At the ωB97M-V//ωB97X-D3(BJ) level, the gas-phase dissociation BH3(PMe3)⁺ → BH3 + PMe3⁺ (remark: not checked against measurements) shows a dissociation energy at 0 K of 0.70 eV.
At the TASK level, H_i near the a-Al2O3/a-InGa3Zn2O8 interface (distance to interface 2 = 2.4 Å, in a-Al2O3, CN(O) = 1 at q = +1, CN(Al) = 2 at q = -1) (remark: one site in one model; shallow levels aren't counted) shows a stable charge across the gap of amorphous InGa3Zn2O8 of 1 e.